Calculated properties

DFT (PBEsol) run on Ca3Cd2Hg (space group P-3m1) finished: longitudinal speed of sound in a polycrystal = 3.454 km/s, transverse speed of sound in a polycrystal = 1.990 km/s, elastic Debye temperature = 221.1 K